First-principles data

[LDA] InAs, (001) film, about 14 Å thick: density of states within about 0.2 eV of the Fermi level = 0.635 states/eV per atom
[PBEsol+D3(BJ)] rutile GeO2(100) surface, film thickness 4.5 Å (remark: doubtful: it includes the strain energy of another functional's geometry): surface energy = 1.4 J/m2
[PBE] triclinic NaLiCuW2O8 (P1, triclinic): mean electron mass = 1.31 m_e
[r²SCAN] Al12P9SbAs2 (Cm): energy of formation = -0.7 eV/atom
[PBEsol] Heusler NbNi2Al(110) surface, film thickness 8.4 Å: density of states within about 0.2 eV of the Fermi level = 0.799 states/eV per atom
[PBEsol+D3(BJ)] Zn3S2Se (Imm2), (100) surface, 9.6 Å film: surface energy = 0.8 J/m2
[PBE] monoclinic Zn3Ti2Ge3 (C2/m, monoclinic), point defect Ga_Zn (next to 2 Ge, 4 Ti and 6 Zn), x_Ga = 11.1%: density of states within about 0.4 eV of the Fermi level = 0.390 states/eV per atom
[LDA] ScV4N5 (P4/mmm), neutral N vacancy (3-fold site), 30-atom cell: density of states within about 0.4 eV of the Fermi level = 0.704 states/eV per atom, net spin moment of the cell = 0.001 μB, largest spin moment on one atom = 0.003 μB